Simulation summary

crystal	system	theory	remark	result
free-standing (001) slab of tetragonal (P42/nmc) HfO2 with 6 cation layers	hkl in the 3.6 × 3.6 × 5.2 Å cell setting, NH-for-O substitution at 1 per 25 Å² on each face	r2SCAN+rVV10	the same calculation in HSE06 missed its lab check; it may have no barrier to the lower form; sensitive to the arrangement of H; only metastable; the k-mesh can miss a band edge	ionisation energy (from the bulk band edge, mean of both faces) 7.29 eV
isolated slab with 8 metal-atom layers built from bulk ferroelectric Pca21 ZrO2 in the (110) orientation	polar along c, 1 × (2 N in place of 3 O) on each face of the 37 Å² cell	r2SCAN+rVV10	not checked against measurements; the k-mesh can miss a band edge	ionisation energy (mean of both faces) 5.33 eV; electron affinity (mean of both faces) 1.94 eV; calculated band gap (counting any surface states) 3.4 eV
antipolar Pbca Hf0.5Zr0.5O2 (210) slab in vacuum (3 cation layers)	indices based on a 10.0 × 5.2 × 5.1 Å unit cell, layered Hf/Zr ordering, bare surfaces	HSE06 on r2SCAN+rVV10 geometries	not checked against measurements; it may have no barrier to the lower form; only metastable; the k-mesh can miss a band edge	ionisation energy (mean of both faces) 5.94 eV; electron affinity (mean of both faces) 1.67 eV; calculated band gap (counting any surface states) 4.3 eV